Simulation summary

At the rVV10 level, a neutral vacancy on the W sublattice (V_W) in WTaS2Se2 [R3m, #160] (24-atom host supercell, chemical potentials taken from the elemental phases) shows a defect formation energy of 4.41 eV.
According to PBEsol, a neutral vacancy on the Ni sublattice (V_Ni) (next to 8 Ni, 2 Ru and 2 Zn) in ZnNi6Ru [P4/mmm, #123] (32-atom host supercell, chemical potentials taken from the elemental phases) (remark: doubtful: the cells may be in different spin or electronic states, so their differences needn't come from the stated change) has a defect formation energy of 1.70 eV.
At the r2SCAN+SOC level, a neutral Sc-on-Ga antisite (Sc_Ga) in Ga2RhSc3 [P4/mmm, #123] (24-atom host supercell, chemical potentials taken from the elemental phases) (remark: doubtful: it includes the strain energy of another functional's geometry) shows a defect formation energy of 1.95 eV.
At the r2SCAN+rVV10 level, a neutral Fe-on-Cu antisite (Fe_Cu) (site 1 of 2) in Cu2PtFe [I-4m2, #119] (32-atom host supercell, chemical potentials taken from the elemental phases) (remark: doubtful: it includes the strain energy of another functional's geometry) shows a defect formation energy of 0.18 eV.